Simulation summary

Crystal, Symmetry, Theory, R at λ = 450 nm [%], R at λ = 550 nm [%], R at λ = 633 nm [%], R at λ = 650 nm [%]
As1 Bi6 O12, #148, r2SCAN meta-GGA, 20, 18, 15, 15